Formula, Functional, Remark, Hopping diffusion barrier in the second easiest direction [eV]
Mo monomer on bare GaN(10-10), PBEsol, "the same calculation in r2SCAN+rVV10 missed its lab check on barriers; the adatom is metastable, as it's lower once it enters or rearranges the surface; assumes that the spin changes freely along the path", 2.376
"a single Co adatom on bare Si(100), with buckled dimers (p(2×2))", rev-vdW-DF2, "the same calculation in r2SCAN+rVV10 missed its lab check on barriers; the adatom is metastable, as it's lower once it enters or rearranges the surface; it may sink or react before it hops; it lies within the top layers, so is no ordinary adatom; probably depends on the cell's size; assumes that the spin changes freely along the path", 1.178